DFT results

With r2SCAN+rVV10, we obtain for polar orthorhombic (Pca21) HfO2 with Mg on 3.12% of the cation sites and compensating vacancies on 1.56% of the O sites (clamped to the polar phase's (001) plane at -1% biaxial strain, in its own lowest orientation, one quasi-random Hf31MgO63 cell) an effective coordination number of Mg of 5.7, a mean bond length of Mg of 2.100 Å, an effective coordination number of Hf of 6.7, a mean bond length of Hf of 2.120 Å, an effective coordination number of O of 3.4 and a mean bond length of O of 2.119 Å.
Calculations on Mg-doped antipolar orthorhombic Pbca Hf0.5Zr0.5O2 with 3.12% Mg on the cation sites and 1.56% charge-compensating O vacancies on the O sites (ε_xx = ε_yy = -2% referred to the polar phase's (111) plane, this phase's own lowest-energy orientation, one SQS realization, Zr16Hf15MgO63) with r2SCAN+rVV10 yield an effective coordination number of Mg of 5.8, a mean bond length of Mg of 2.106 Å, an effective coordination number of Hf of 6.7, a mean bond length of Hf of 2.115 Å, an effective coordination number of Zr of 6.8 and a mean bond length of Zr of 2.136 Å.
With r2SCAN+rVV10, we obtain for monoclinic (P21/c) ZrO2 with Mg on 3.12% of the cation sites and compensating vacancies on 1.56% of the O sites (clamped to the polar phase's (111) plane at 0% biaxial strain, in its own lowest orientation, one quasi-random Zr31MgO63 cell) (remark: the monoclinic phase is strongly distorted) an effective coordination number of Mg of 4.8, a mean bond length of Mg of 2.084 Å, an effective coordination number of Zr of 6.2, a mean bond length of Zr of 2.131 Å, an effective coordination number of O of 3.2 and a mean bond length of O of 2.132 Å.